Computed values

Formula; Space group; Case; Theory; Remark; Result
Pb2LaNbO6; I4/m; -; r²SCAN; -; volume 15.4 Å³/atom
HfFe5; F-43m; -; HSE06; -; volume 13.9 Å³/atom
trigonal RbNaAg2Se2; P-3m1; -; r²SCAN; -; formation energy -0.77 eV/atom
Hg3MoN4; Pmn21; -; GGA-PBEsol; without LO-TO splitting; highest zone-center phonon 807 cm-1
FeCu2Al4; I4/mmm; -; HSE06; without LO-TO splitting; highest zone-center phonon 384 cm-1
tetragonal BeCdSn2P4; I-4; -; PET-OMat-S (machine-learned potential); -; "shear modulus (Hill average) 37.47 GPa; Young's modulus (Hill average) 94.17 GPa; elastic constant C11 96.88 GPa; elastic constant C12 47.31 GPa; elastic constant C13 47.71 GPa; elastic constant C33 101.3 GPa"
tetragonal Si3Ge2Sn; I-4m2; -; PET-OMat-S (machine-learned potential); -; "elastic constant C44 49.43 GPa; Poisson's ratio (Hill average) 0.244; Vickers hardness (empirical estimate) 6.034 GPa; longitudinal speed of sound in a polycrystal 5.386 km/s; transverse speed of sound in a polycrystal 3.136 km/s; elastic Debye temperature 360.5 K"
rhombohedral Sr2BN2H; R-3m; -; GGA-PBEsol; -; static dielectric constant 10.4
rhombohedral Zr2Ti3Al; R-3m; -; r²SCAN+SOC; -; density of states within about 0.2 eV of the Fermi level 1.641 states/eV per atom
monoclinic AuAsTe4; C2/m; -1.5% [100] uniaxial strain; WC; -; volume 26.8 Å³/atom
trigonal Co2Ni; P-3m1; -; PBEsol+DMFT; -; "largest lasting moment of a d shell in the paramagnet 0.801 μB; largest instantaneous moment of a d shell 1.623 μB; mass enhancement of the quasiparticles 2.207"
Al2PAs; P3m1; at 1 GPa; r²SCAN; without LO-TO splitting; highest zone-center phonon 425 cm-1
cubic Nd3SrN; Pm-3m; -; MACE-MPA-0 (machine-learned potential); -; formation energy -0.38 eV/atom
tetragonal WAg2Cu; I4/mmm; same cell size and shape as WRh2Cu; HSE06; -; calculated band gap 0.00 eV
MgCd2S3; P-3m1; -; GGA-PBEsol; -; volume 19.0 Å³/atom
rhombohedral Hg3MgSe2Te2; R3m; -; PET-MAD-S 1.6 (machine-learned potential); -; bulk modulus 42 GPa